DFT results

Task: estimate the r²SCAN result for amorphous SiO2/largely crystalline HfO2 with an oxide layer of Sc (remark: a learned potential made the glass).
Answer: gate threshold voltage shift -0.062 V, increase in total thickness (Δd) 2.118 Å and (E − E<sub>crystalline</sub> oxide) per cation 0.262 eV

Q: What does r²SCAN give for a-SiO<sub>2</sub>/largely crystalline HfO<sub>2</sub> with a layer of (Al,Zr)O<sub>x</sub>, Al:Zr = 50:50 (remark: a learned potential made the glass)?
A: The gate threshold voltage shift is 0.092 V, the increase in total thickness (Δd) is 2.309 Å and the (E − E<sub>crystalline</sub> oxide) per cation is 0.430 eV.

Q: What does r²SCAN give for a-SiO<sub>2</sub>/largely crystalline HfO<sub>2</sub> with a layer of (Li,Pb)O<sub>x</sub>, Li:Pb = 75:25 (remark: a learned potential made the glass)?
A: The gate threshold voltage shift is -0.996 V, the increase in total thickness (Δd) is 1.485 Å and the (E − E<sub>crystalline</sub> oxide) per cation is -0.582 eV.

Task: estimate the r²SCAN result for a-SiO<sub>2</sub>/largely crystalline HfO<sub>2</sub> with a layer of (W,Zr)O<sub>x</sub>, W:Zr = 50:50 (remark: a learned potential made the glass).
Answer: gate threshold voltage shift -0.053 V, increase in total thickness (Δd) 3.527 Å and (E − E<sub>crystalline</sub> oxide) per cation 0.253 eV

Task: estimate the r²SCAN result for a-SiO<sub>2</sub>/largely crystalline HfO<sub>2</sub> with a layer of (Sr,Ge)O<sub>x</sub>, Sr:Ge = 75:25 (remark: a learned potential made the glass).
Answer: gate threshold voltage shift -0.923 V, increase in total thickness (Δd) 2.516 Å and (E − E<sub>crystalline</sub> oxide) per cation -0.871 eV

Task: estimate the r²SCAN result for a-SiO<sub>2</sub>/largely crystalline HfO<sub>2</sub> with a layer of (Al,Ce)O<sub>x</sub>, Al:Ce = 50:50, at 10.9×10¹⁴ cations/cm² (remark: a learned potential made the glass; this method failed its lab check).
Answer: gate threshold voltage shift -0.475 V, increase in total thickness (Δd) 3.705 Å and (E − E<sub>crystalline</sub> oxide) per cation 0.442 eV

Q: What does r²SCAN give for a-SiO<sub>2</sub>/largely crystalline HfO<sub>2</sub> with a layer of (Ti,Yb)O<sub>x</sub>, Ti:Yb = 75:25 (remark: a learned potential made the glass)?
A: The gate threshold voltage shift is -0.087 V, the increase in total thickness (Δd) is 2.455 Å and the (E − E<sub>crystalline</sub> oxide) per cation is 0.097 eV.

Q: What does r²SCAN give for a-SiO<sub>2</sub>/largely crystalline HfO<sub>2</sub> with a layer of (Mg,W)O<sub>x</sub>, Mg:W = 50:50 (remark: a learned potential made the glass)?
A: The gate threshold voltage shift is -0.218 V, the increase in total thickness (Δd) is 2.943 Å and the (E − E<sub>crystalline</sub> oxide) per cation is 0.034 eV.

Task: estimate the r²SCAN result for a-SiO<sub>2</sub>/largely crystalline HfO<sub>2</sub> with a layer of (B,In)O<sub>x</sub>, B:In = 50:50 (remark: a learned potential made the glass).
Answer: gate threshold voltage shift -0.071 V, increase in total thickness (Δd) 2.265 Å and (E − E<sub>crystalline</sub> oxide) per cation 0.216 eV

Q: What does r²SCAN give for a-SiO<sub>2</sub>/largely crystalline HfO<sub>2</sub> with a layer of (Ba,Sc)O<sub>x</sub>, Ba:Sc = 50:50 (remark: a learned potential made the glass)?
A: The gate threshold voltage shift is -0.880 V, the increase in total thickness (Δd) is 2.596 Å and the (E − E<sub>crystalline</sub> oxide) per cation is -0.772 eV.

Task: estimate the r²SCAN result for a-SiO<sub>2</sub>/largely crystalline HfO<sub>2</sub> with a layer of (Ca,Sr)O<sub>x</sub>, Ca:Sr = 75:25 (remark: a learned potential made the glass).
Answer: gate threshold voltage shift -0.994 V, increase in total thickness (Δd) 2.141 Å and (E − E<sub>crystalline</sub> oxide) per cation -0.762 eV

Task: estimate the r²SCAN result for amorphous SiO2/largely crystalline HfO2 with an oxide layer of 50% Ge and 50% Lu, at 10.9×10¹⁴ cations/cm² (remark: a learned potential made the glass; this method failed its lab check).
Answer: gate threshold voltage shift -0.181 V, increase in total thickness (Δd) 3.821 Å and (E − E<sub>crystalline</sub> oxide) per cation 0.183 eV

Task: estimate the r²SCAN result for a-SiO<sub>2</sub>/largely crystalline HfO<sub>2</sub> with a layer of (Be,Nb)O<sub>x</sub>, Be:Nb = 50:50 (remark: a learned potential made the glass).
Answer: gate threshold voltage shift -0.103 V, increase in total thickness (Δd) 2.241 Å and (E − E<sub>crystalline</sub> oxide) per cation 0.267 eV

Q: What does r²SCAN give for a-SiO<sub>2</sub>/largely crystalline HfO<sub>2</sub> with a layer of (Dy,Al)O<sub>x</sub>, Dy:Al = 75:25 (remark: a learned potential made the glass)?
A: The gate threshold voltage shift is -0.287 V, the increase in total thickness (Δd) is 2.371 Å and the (E − E<sub>crystalline</sub> oxide) per cation is 0.004 eV.

Q: What does r²SCAN give for a-SiO<sub>2</sub>/largely crystalline HfO<sub>2</sub> with a layer of (Mg,Sr)O<sub>x</sub>, Mg:Sr = 50:50 (remark: a learned potential made the glass)?
A: The gate threshold voltage shift is -0.717 V, the increase in total thickness (Δd) is 1.947 Å and the (E − E<sub>crystalline</sub> oxide) per cation is -0.582 eV.

Q: What does r²SCAN give for a-SiO<sub>2</sub>/largely crystalline HfO<sub>2</sub> with a layer of (B,Mo)O<sub>x</sub>, B:Mo = 50:50 (remark: a learned potential made the glass)?
A: The gate threshold voltage shift is -0.224 V, the increase in total thickness (Δd) is 3.355 Å and the (E − E<sub>crystalline</sub> oxide) per cation is -0.076 eV.